{"compound": "Ti₂FePdBi₂", "space_group": "I-42d, no. 122", "method": "r²SCAN", "me* in the ab plane [m_0]": 1.7, "electron effective mass along the c axis [m_0]": 4.0}
{"compound": "RbB₃H₈", "space_group": "Cmcm, no. 63", "method": "r²SCAN", "conduction-band effective mass along b [m_0]": 0.80, "electron m* (∥ a) [m_0]": 1.1, "electron effective mass along the c axis [m_0]": 4.5}
{"compound": "LaSe₂Br₂", "space_group": "P-1, no. 2", "method": "r2SCAN+rVV10", "[011]-direction electron mass [m_0]": 0.19, "electron effective mass along an axis tilted 10 degrees from [110] [m_0]": 9.3}
{"compound": "BaSnVF₆", "space_group": "P1, no. 1", "method": "r2SCAN+U", "electron effective mass me* (8° off the b-axis) [m_0]": 0.76, "conduction-band effective mass at 11° from the normal to the (001) plane [m_0]": 1.3, "effective electron mass at 10° to the a direction [m_0]": 4.6}
{"compound": "ordered AuGaSe₁.₅S₀.₅", "space_group": "C2, no. 5", "method": "r²SCAN", "me* (6° from a*) [m_0]": 0.26, "conduction-band effective mass along b [m_0]": 0.31, "electron effective mass me* at 6° from c [m_0]": 1.1}
{"compound": "InVI₂F", "space_group": "P4/mmm, no. 123", "method": "r2SCAN+U+rVV10", "me* in the ab plane [m_0]": 0.27, "electron effective mass along the c axis [m_0]": 0.16}
{"compound": "SrNi(SO₄)₂", "space_group": "R-3, no. 148", "method": "r2SCAN+U", "me* in the ab plane [m_0]": 38}
{"compound": "RbPmF4", "space_group": "Pnma", "method": "r²SCAN", "conduction-band effective mass along b [m_0]": 0.52, "electron m* (∥ a) [m_0]": 0.63, "electron effective mass along the c axis [m_0]": 0.83}
{"compound": "Rb₃SrCd₂Br₉", "space_group": "P-3m1, no. 164", "method": "r2SCAN+rVV10", "me* in the ab plane [m_0]": 0.28, "electron effective mass along the c axis [m_0]": 0.40}
{"compound": "CsMg4Sb2As", "space_group": "P4/mmm", "method": "r2SCAN+rVV10", "me* in the ab plane [m_0]": 0.39, "electron effective mass along the c axis [m_0]": 0.25}
{"compound": "Mo₃SeCl₇", "space_group": "P3m1, no. 156", "method": "r2SCAN+U+rVV10", "me* in the ab plane [m_0]": 1.4, "electron effective mass along the c axis [m_0]": 24}
{"compound": "Ba₃ScGa₂O₈", "space_group": "C2/m, no. 12", "method": "r²SCAN", "me* (20° from a*) [m_0]": 1.6, "conduction-band effective mass along b [m_0]": 5.1, "electron effective mass me* at 20° from c [m_0]": 10}
{"compound": "Cs₂ZrGe₃O₉", "space_group": "P6₃/m, no. 176", "method": "r²SCAN", "me* in the ab plane [m_0]": 0.55, "electron effective mass along the c axis [m_0]": 0.40}
{"compound": "Cs₃AsTe₃", "space_group": "C2/m, no. 12", "method": "r2SCAN+rVV10", "electron effective mass along an axis tilted 19 degrees from [101] [m_0]": 1.3, "electron effective mass me* at 21° from c [m_0]": 2.3, "conduction-band effective mass along b [m_0]": 5.6}
{"compound": "Ba2ZnZrS5", "space_group": "Cmc21", "method": "r2SCAN+rVV10", "electron m* (∥ a) [m_0]": 0.28, "electron effective mass along the c axis [m_0]": 1.0, "conduction-band effective mass along b [m_0]": 6.0}
{"compound": "SrIn₂NpBr₈", "space_group": "P2/m, no. 10", "method": "r2SCAN+rVV10", "conduction-band effective mass along b [m_0]": 18, "me* (2° from a*) [m_0]": 25}